Within PET-MAD-S 1.6 (machine-learned potential), Al$_3$BNP$_3$ [Cm] is found to have a minimum optical phonon frequency ω$_{min}$ at the Γ point (imaginary modes negative) of 128.2 1/cm.
Within HSE06 hybrid DFT, La6C2InSb [Fm-3m] is found to have a minimum optical phonon frequency ω$_{min}$ at the Γ point (imaginary modes negative) of 34.89 1/cm.
O$_3$W [P6/mmm] was studied in HISS, where its minimum optical phonon frequency ω$_{min}$ at the Γ point (imaginary modes negative) equals -354.0 1/cm.
La3Au2 [R-3c] was studied in PET-OMAD-S (machine-learned potential), where its minimum optical phonon frequency ω$_{min}$ at the Γ point (imaginary modes negative) equals 30.15 1/cm.